Formula	Case	Functional	Remark	Saturation coverage (until sites run out or further molecules gain over 1.2 eV less than the first) [molecules per nm²]
dried amorphous SiO2, with strained, exposed Si and 1.4 free OH per nm²	inhibitor layer of aniline (bound by aniline → C6H6N* + H*, opening a bond of the surface), 1.45 nm² cell	HSE06-D3(BJ)//r²SCAN+rVV10	r2SCAN+rVV10 missed its lab check on layers' densities and losses; one more molecule would fit; one patch of a glass that a learned potential made; sensitive to the site; the slab has a lower form	1.4